According to PBE, La7Ac2In3N3 in Cmmm has a theoretical band gap of 0.00 eV.
At the DD-r2SCANH with spin-orbit coupling level, witherite (BaCO$_{3}$) in #62 shows a theoretical band gap of 8.55 eV.
According to r2SCAN, CaAc$_{3}$H$_{11}$ in #160 has a theoretical band gap of 2.28 eV.
At the HSE06 level, CaI$_{2}$ in #164 shows a theoretical band gap of 4.55 eV. Experiment gives it a band gap of 6.0 eV.